Calculated properties

Within r2SCAN+rVV10//rev-vdW-DF2, the reaction Ru(C6H6)(chd)* → Ru(chd)* + C6H6* on Al-terminated RuAl(100) precovered with 14.9 Al per nm² (1.61 nm² cell, chd: 1,3-cyclohexadiene) (remark: the same calculation in rev-vdW-DF2 missed its lab check on clean surfaces' barriers; the barrier may be too high, as the path starts above the reactants' lowest state; the layer is metastable; DFT didn't follow the whole path; the clean surface's value is doubtful) is found to have a transition-state energy relative to that on the clean surface, both referenced to the gas phase of -0.26 eV.